DFT results

With GGA-PBEsol, we obtain for LaRu2SiGeN (I4mm) (remark: doubtful: the cell and its end members may not have kept one structure) an energy of mixing from LaRu2Si2N and LaRu2Ge2N in the I4/mmm structure of -0.760 meV/atom.